Formula & Space group & Case & observed & Functional & Result \\
\hline
InGeSbTe$_{4}$ & I-4m2 & under an applied pressure of 8 GPa & InGeSbTe4 (trigonal) at ambient pressure: density = 6.4722 g/cm³ (X-ray density from lattice parameters) & DFT-PBEsol & lattice constant a 5.751 Å; lattice constant c 11.19 Å; density 7.359 g/cm³; mean distance to the nearest neighbour 2.818 Å; shortest distance from Sb to its first shell of neighbours 2.876 Å; longest distance from Sb to its first shell of neighbours 3.008 Å \\
ordered Mg$_{0.2}$Zn$_{0.8}$O & I-4m2 & under an applied pressure of 7.5 GPa & - & DFT (r2SCAN) & lattice constant a 3.188 Å; lattice constant c 22.26 Å; density 5.370 g/cm³; mean distance to the nearest neighbour 1.941 Å; shortest distance from Zn to its first shell of neighbours 1.947 Å; longest distance from Zn to its first shell of neighbours 1.950 Å \\
intermetallic Hf$_{2}$CuAl$_{3}$ & Cm & -3% equibiaxial strain in (001) & - & DFT-PBEsol & lattice constant a 9.416 Å; lattice constant b 4.161 Å; lattice constant c 6.270 Å; density 8.660 g/cm³; mean distance to the nearest neighbour 2.542 Å; shortest distance from Al to its first shell of neighbours 2.376 Å \\
Co2Sn3O8 & R-3m & - & - & PBE+U & lattice constant a 6.035 Å; lattice constant c 16.43 Å \\
RuCoSi$_{4}$ (ruthenium cobalt silicide) & P4/mmm & under an applied pressure of 16 GPa & - & DFT-PBE & lattice constant a 3.643 Å; lattice constant c 5.829 Å; density 5.848 g/cm³; mean distance to the nearest neighbour 2.278 Å; shortest distance from Si to its first shell of neighbours 2.249 Å; longest distance from Si to its first shell of neighbours 2.639 Å \\
trigonal Sr$_2$PbMgNb$_2$O$_9$ & P$\bar{3}$m1 & pressurized to 20 GPa & - & DFT-PBE & lattice constant a 5.511 Å; lattice constant c 6.752 Å; density 6.888 g/cm³; mean distance to the nearest neighbour 2.088 Å; shortest distance from Mg to its first shell of neighbours 1.952 Å; longest distance from Mg to its first shell of neighbours 1.952 Å \\
Sr₃TiMoO₇ & I4mm & - & - & DFT-PBE & lattice constant a 3.939 Å; lattice constant c 20.77 Å; density 5.346 g/cm³; mean distance to the nearest neighbour 2.129 Å; shortest distance from O to its first shell of neighbours 1.969 Å; longest distance from O to its first shell of neighbours 2.088 Å \\
intermetallic HfZrNi$_{2}$Sn$_{2}$ & R3m & -2% strain applied along the [0001] axis & - & DFT (LDA) & lattice constant a 4.259 Å; lattice constant c 20.34 Å; density 9.736 g/cm³; mean distance to the nearest neighbour 2.549 Å; shortest distance from Ni to its first shell of neighbours 2.541 Å; longest distance from Ni to its first shell of neighbours 2.602 Å \\
Ta2NbW3 & Cmmm & - & - & DFT (r2SCAN) & lattice constant a 3.225 Å; lattice constant b 4.598 Å; lattice constant c 13.61 Å; density 16.56 g/cm³; mean distance to the nearest neighbour 2.780 Å; shortest distance from Ta to its first shell of neighbours 2.778 Å \\
CoCuSi2 & Pmn21 & -2.25% biaxial strain in the (100) plane & - & DFT-PBE & lattice constant a 3.515 Å; lattice constant b 5.056 Å; lattice constant c 5.534 Å; density 6.032 g/cm³; mean distance to the nearest neighbour 2.284 Å; shortest distance from Cu to its first shell of neighbours 2.269 Å \\
Ge3Si3N8 & P-6 & - & - & DFT-PBEsol & lattice constant a 7.833 Å; lattice constant c 2.994 Å; density 4.323 g/cm³; mean distance to the nearest neighbour 1.766 Å; shortest distance from Ge to its first shell of neighbours 1.822 Å; longest distance from Ge to its first shell of neighbours 1.855 Å \\
Ga2NP & P3m1 & - & - & DFT-PBE & lattice constant a 3.552 Å; lattice constant c 5.898 Å; density 4.752 g/cm³; mean distance to the nearest neighbour 2.089 Å; shortest distance from Ga to its first shell of neighbours 1.978 Å; longest distance from Ga to its first shell of neighbours 2.379 Å \\